Simulation summary

CrTaC2 (P4/mmm), (110) surface, 10.8 Å film
functional: HSE06
theoretical electronic band gap: 0.00 eV

MoPt2Ag (P4/mmm, #123)
functional: HISS+SOC
theoretical electronic band gap: 0.00 eV

Ti2Nb (I4/mmm), (001) surface, 17.5 Å film
functional: HSE06
theoretical electronic band gap: 0.00 eV
experiment: bulk Ti2Nb (phase not stated): band gap = 0 eV (a metal, no gap)

Hf2RhAu3 (P4mm, #99), (110) surface, 9.8 Å thick film
functional: TM
theoretical electronic band gap: 0.00 eV

ZnCd3Hg4Te8 (Cm, #8)
functional: HSE06
theoretical electronic band gap: 0.67 eV

Y5Ag (P4/mmm), (110) surface, 10.0 Å film
functional: r2SCAN+D3(BJ)+SOC
theoretical electronic band gap: 0.00 eV

Sc4PdAg3 (P4/mmm), (110) surface, 9.4 Å film
functional: r2SCAN
theoretical electronic band gap: 0.00 eV

Zr5MoRh4 (P4/mmm, #123), (110) surface, 7.0 Å thick film
functional: HSE06
theoretical electronic band gap: 0.00 eV

Ag2In2STe3 (C2, #5)
functional: DD-RSH-CAM
theoretical electronic band gap: 1.20 eV

Hg2Zn3Se4Te (Imm2, #44), (010) surface, 4.2 Å thick film
functional: HSE06
theoretical electronic band gap: 1.76 eV

Ba4Sr4Ca5 (I4/m), (101) surface, 16.5 Å film
functional: r2SCAN+D3(BJ)-ATM
theoretical electronic band gap: 0.00 eV

Mg2CdSe3 (C2/m, #12)
functional: HSE06
theoretical electronic band gap: 1.39 eV

SrPt2InSb (P2_1/m, #11)
functional: HSE06
theoretical electronic band gap: 0.00 eV

K2ZrF6 (C2/c), (010) surface, 11.4 Å film
functional: r2SCAN+SOC
theoretical electronic band gap: 6.39 eV

Hf2CrSi2 (P4/mbm)
functional: SOGGA
theoretical electronic band gap: 0.00 eV

NbRhNi (Amm2, #38), (100) surface, 13.5 Å thick film
functional: HSE06
theoretical electronic band gap: 0.00 eV